DFT results

- α-alumina, Hf-for-Al substitution adjacent to a C-for-O substitution, minimum-energy configuration at every charge state: r²SCAN (remark: the supercell may bias an open shell's anisotropy; not checked against measurements) strain derivative of the formation energy in charge state 0 under tensile biaxial strain in the (001) plane -411 meV/%, rate of change of the formation energy with uniaxial-stress tensile strain along [100], q = 0, lowest value over orientations -145 meV/%, dE_f/dε for uniaxial stress ∥ [100] (ε > 0 in tension, q = 0, max. over orientations) -145 meV/%
- HfSiO4 (hafnium silicate) (I4_1/amd, tetragonal), H interstitial defect adjacent to a Ti-for-Hf substitution, minimum-energy configuration at every charge state: DD-r2SCAN (remark: the supercell may bias an open shell's anisotropy; not checked against measurements) strain derivative of the formation energy in charge state 0 under tensile biaxial strain in the (001) plane -13 meV/%, rate of change of the formation energy with uniaxial-stress tensile strain along [100], q = 0, lowest value over orientations -30 meV/%, dE_f/dε for uniaxial stress ∥ [100] (ε > 0 in tension, q = 0, max. over orientations) 18 meV/%
- monoclinic hafnium oxide (P2_1/c, monoclinic), W-for-Hf substitution adjacent to a Sc-for-Hf substitution, minimum-energy configuration at every charge state: r²SCAN (remark: the supercell may bias an open shell's anisotropy; not checked against measurements) rate of change of the formation energy with equibiaxial tensile strain in (001), charge -1, Fermi level at the top of the valence band 8 meV/%, strain derivative of the defect formation energy under uniaxial tension along [100], charge state -1, Fermi level at the VBM -37 meV/%
- monoclinic gallium oxide, Zn-for-Ga substitution adjacent to a Hf-for-Ga substitution, minimum-energy configuration at every charge state: HSE (remark: the supercell may bias an open shell's anisotropy; not checked against measurements) rate of change of the formation energy with equibiaxial tensile strain in (001), charge +1, Fermi level at the top of the valence band -241 meV/%, strain derivative of the defect formation energy under uniaxial tension along [100], charge state +1, Fermi level at the VBM -77 meV/%
- c-indium oxide, Ge-for-In substitution adjacent to a C-for-O substitution, minimum-energy configuration at every charge state: HSE (remark: not checked against measurements) min. slope of formation energy vs. (001) biaxial tensile strain across orientational variants of the defect, q = +3, EF = VBM -139 meV/%, max. slope of formation energy vs. (001) biaxial tensile strain across orientational variants of the defect, q = +3, EF = VBM -74 meV/%, strain derivative of the defect formation energy for uniaxial stress along [110] (tensile strain positive), charge state +3, EF at the VBM, minimum over defect orientations -135 meV/%, max ∂E_form/∂ε for [110] uniaxial stress, tension positive, maximum taken over orientations, charge state q = +3, εF = VBM 85 meV/%
- HfZrO4 (Pc), N on O's site next to W on Hf's site, an ordered alloy, in its lowest form at each charge: DD-r2SCAN (remark: the supercell may bias an open shell's anisotropy; not checked against measurements) strain derivative of the formation energy in charge state 0 under tensile biaxial strain in the (001) plane -39 meV/%, formation energy change per unit tensile strain under [100] uniaxial stress, defect charge 0 -56 meV/%
- monoclinic ZrO2 (P21/c), Sc on Zr's site next to Ta on Zr's site, in its lowest form at each charge: HSE (remark: the supercell may bias an open shell's anisotropy; not checked against measurements) rate of change of the formation energy with equibiaxial tensile strain in (001), charge +1, Fermi level at the top of the valence band 91 meV/%, strain derivative of the defect formation energy under uniaxial tension along [100], charge state +1, Fermi level at the VBM 39 meV/%
- low quartz (silica), Cu interstitial defect adjacent to a Ga-for-Si substitution, minimum-energy configuration at every charge state: HSE (remark: the supercell may bias an open shell's anisotropy; not checked against measurements) rate of change of the formation energy with equibiaxial tensile strain in (001), charge +1, Fermi level at the top of the valence band -85 meV/%, strain derivative of the defect formation energy for uniaxial stress along [100] (tensile strain positive), charge state +1, EF at the VBM, minimum over defect orientations -83 meV/%, max ∂E_form/∂ε for [100] uniaxial stress, tension positive, maximum taken over orientations, charge state q = +1, εF = VBM -17 meV/%